When the Eu-Mg compound EuMg₂ (P6₃/mmc) is calculated with DFT (PBEsol), the PBEsol band gap excluding f states (at the Hubbard-I valence) is 0.0 eV.
We ran DFT (PBEsol) on Gd₂CBr (R3̄m) and found that its PBEsol band gap excluding f states (at the Hubbard-I valence) is 0.0 eV.